Calculated properties

| compound | symmetry | case | theory | remark | magnetic moment [μB/atom] |
|---|---|---|---|---|---|
| Cd4CoCu3 | P4/mmm, No. 123 | - | DFT (LDA) | - | 0.06 |
| MnCo3Ga2 | Cmmm, No. 65 | - | DFT (LDA) | - | 0.70 |
| Cs2MoI6 | P-3m1 | - | AM05 | - | 0.22 |
| Fe3CoAl2In2 | P4mm | 2 + 2 superlattice | DFT (PBEsol) | - | 0.48 |
| Ca2VO3 | P-3m1, No. 164 | - | HSE12s | not the ground state | 0.50 |
| Sr2FeCuO4 | C2/m, No. 12 | 2 + 2 superlattice | hybrid DFT (HSE06) | not the ground state | 0.38 |
| U2CuNiP4 | P-4m2, No. 115 | 1 + 1 superlattice | DFT (r2SCAN) | - | 0.53 |
| Pt2CoNi2Al3 | R3m, No. 160 | - | HISS | - | 0.34 |